First-principles data

Task: estimate the r2SCAN + spin-orbit coupling result for Cd(BF₄)I in C2/m, No. 12.
Answer: valence spin splitting 0.00 meV, valence spin splitting coefficient α 0.00 eV Å, conduction spin splitting 0.00 meV and conduction spin splitting coefficient α 0.00 eV Å

Q: What does r2SCAN + spin-orbit coupling give for Ca₂BiTaO₆ in Cmc2₁, No. 36?
A: The valence spin splitting is 3 meV and the conduction spin splitting is 73 meV.

Q: What does r2SCAN + spin-orbit coupling give for Ba₅ZrN₄F₂ in Amm2, No. 38?
A: The valence spin splitting is 5 meV and the conduction spin splitting is 0.00 meV.

Task: estimate the r2SCAN + spin-orbit coupling result for Ca₄BiTe₂I in I4/mmm, No. 139.
Answer: valence spin splitting 0.00 meV, valence spin splitting coefficient α 0.00 eV Å, conduction spin splitting 0.00 meV and conduction spin splitting coefficient α 0.00 eV Å

Q: What does r2SCAN + spin-orbit coupling give for Ba3CdPtO6 in R-3c?
A: The valence spin splitting is 0.00 meV, the valence spin splitting coefficient α is 0.00 eV Å, the conduction spin splitting is 0.00 meV and the conduction spin splitting coefficient α is 0.00 eV Å.

Task: estimate the r2SCAN + spin-orbit coupling result for Rb₂SiH₄ in P2₁/m, No. 11.
Answer: valence spin splitting 0.00 meV, valence spin splitting coefficient α 0.00 eV Å, conduction spin splitting 0.00 meV and conduction spin splitting coefficient α 0.00 eV Å

Task: estimate the r2SCAN + spin-orbit coupling result for Sr(BF4)(PF6) in P-62m.
Answer: valence spin splitting 0.00 meV and conduction spin splitting 0.00 meV

Q: What does r2SCAN + spin-orbit coupling give for La2GeTaN5 in Cmc21?
A: The valence spin splitting is 12 meV, the conduction spin splitting is 0.00 meV and the conduction spin splitting coefficient α is 0.10 eV Å.

Task: estimate the r2SCAN + spin-orbit coupling result for Rb₄PoSe in P4/mmm, No. 123.
Answer: valence spin splitting 0.00 meV, valence spin splitting coefficient α 0.00 eV Å, conduction spin splitting 0.00 meV and conduction spin splitting coefficient α 0.00 eV Å

Task: estimate the r2SCAN + spin-orbit coupling result for Cs₃Rb₄KCl₈ in R3̄m, No. 166.
Answer: valence spin splitting 0.00 meV, valence spin splitting coefficient α 0.00 eV Å, conduction spin splitting 0.00 meV and conduction spin splitting coefficient α 0.00 eV Å

Q: What does r2SCAN + spin-orbit coupling give for Tl₂TiBr₅Cl in I4mm, No. 107?
A: The valence spin splitting is 0.00 meV and the conduction spin splitting is 0.00 meV.

Q: What does r2SCAN + spin-orbit coupling give for Y₃ScSe₆ in R3̄, No. 148?
A: The valence spin splitting is 0.00 meV, the valence spin splitting coefficient α is 0.00 eV Å, the conduction spin splitting is 0.00 meV and the conduction spin splitting coefficient α is 0.00 eV Å.

Task: estimate the r2SCAN + spin-orbit coupling result for Ag₃Sc₃TiSe₈ in R3̄m, No. 166.
Answer: valence spin splitting 0.00 meV, valence spin splitting coefficient α 0.00 eV Å, conduction spin splitting 0.00 meV and conduction spin splitting coefficient α 0.00 eV Å

Q: What does r2SCAN + spin-orbit coupling give for AgS₂ in Cc, No. 9?
A: The valence spin splitting is 33 meV and the conduction spin splitting is 0.00 meV.

Q: What does r2SCAN + spin-orbit coupling give for K2CdI2F2 in I4/mmm?
A: The valence spin splitting is 0.00 meV, the valence spin splitting coefficient α is 0.00 eV Å, the conduction spin splitting is 0.00 meV and the conduction spin splitting coefficient α is 0.00 eV Å.

Task: estimate the r2SCAN + spin-orbit coupling result for LaCu₂ScO₂Se₂ in P4mm, No. 99.
Answer: valence spin splitting 0.00 meV and conduction spin splitting 0.00 meV

Q: What does r2SCAN + spin-orbit coupling give for C₆H₂₀Cl₄N₄ in C2/m, No. 12?
A: The valence spin splitting is 0.00 meV, the valence spin splitting coefficient α is 0.00 eV Å, the conduction spin splitting is 0.00 meV and the conduction spin splitting coefficient α is 0.00 eV Å.

Q: What does r2SCAN + spin-orbit coupling give for MgTiO3 in I4/mcm?
A: The valence spin splitting is 0.00 meV, the valence spin splitting coefficient α is 0.00 eV Å, the conduction spin splitting is 0.00 meV and the conduction spin splitting coefficient α is 0.00 eV Å.

Task: estimate the r2SCAN + spin-orbit coupling result for Al₂SnSe₄ in I4/m, No. 87.
Answer: valence spin splitting 0.00 meV, valence spin splitting coefficient α 0.00 eV Å, conduction spin splitting 0.00 meV and conduction spin splitting coefficient α 0.00 eV Å

Q: What does r2SCAN + spin-orbit coupling give for Rb3Sb2Br9 in P21/c?
A: The valence spin splitting is 0.00 meV, the valence spin splitting coefficient α is 0.00 eV Å, the conduction spin splitting is 0.00 meV and the conduction spin splitting coefficient α is 0.00 eV Å.

Task: estimate the r2SCAN + spin-orbit coupling result for FeZr₆Br₁₄ in Cmce, No. 64.
Answer: valence spin splitting 0.00 meV, valence spin splitting coefficient α 0.00 eV Å, conduction spin splitting 0.00 meV and conduction spin splitting coefficient α 0.00 eV Å

Task: estimate the r2SCAN + spin-orbit coupling result for Rb₆US₆ in R3̄, No. 148.
Answer: valence spin splitting 0.00 meV, valence spin splitting coefficient α 0.00 eV Å, conduction spin splitting 0.00 meV and conduction spin splitting coefficient α 0.00 eV Å

Task: estimate the r2SCAN + spin-orbit coupling result for Ba₂(O₂)F₂ in C2/m, No. 12.
Answer: valence spin splitting 0.00 meV, valence spin splitting coefficient α 0.00 eV Å, conduction spin splitting 0.00 meV and conduction spin splitting coefficient α 0.00 eV Å

Q: What does r2SCAN + spin-orbit coupling give for Ag2ThF6 in Immm?
A: The valence spin splitting is 0.00 meV, the valence spin splitting coefficient α is 0.00 eV Å, the conduction spin splitting is 0.00 meV and the conduction spin splitting coefficient α is 0.00 eV Å.